a-HfO2 with a surface OH coverage of 6.7 per nm², reaction O-H* + Y(MeCp)3 → O-Y(MeCp)2* + MeCpH (Y(MeCp)3 = tris(methylcyclopentadienyl)yttrium), supercell area of 1.19 nm² by ωB97M-V//r²SCAN+rVV10 (remark: not checked against measurements; one patch of a glass that a learned potential made) → E(separated products) − E(separated reactants) -1.86 eV